Computed values

4H-SiC in P63mc, B on Si's site next to Cl on C's site, 4H polytype, charge -1, spin 1/2, on the hexagonal site of C and the quasi-cubic site of Si, about C1 symmetry, nucleus: Cl with 2 Si at 2.14 to 2.44 Å and 1 B at 2.31 Å, part of the defect, 2.44 Å from the atom with the most spin by r2SCAN on HSE06 geometries -> quadrupole coupling eQVzz/h of ³⁵Cl -21.0 MHz, net spin on the atom (in its Voronoi cell) 0.018 electrons